{"compound": "Ba₂Sr₈Zn", "space_group": "#12", "method": "r2SCAN meta-GGA", "average Bader charge of Ba [e]": 0.52, "average Bader charge of Sr [e]": 0.17, "average Bader charge of Zn [e]": -2.43}
{"compound": "Co₃Ga₂Y", "space_group": "#191", "method": "r2SCAN meta-GGA", "resistivity–mean free path product along the worst axis [×10⁻¹⁶ Ω m²]": 34.5}
{"compound": "Am₂CsLiO₄", "space_group": "#63", "method": "r2SCAN meta-GGA", "D(E_F) with spin-orbit interaction [per eV per atom]": 0.29}
{"compound": "AgCa₃Mg₅", "space_group": "#189", "method": "r2SCAN meta-GGA", "real dielectric function ε_1(633 nm)": -12, "Im(ε) at 633 nm": 9.2}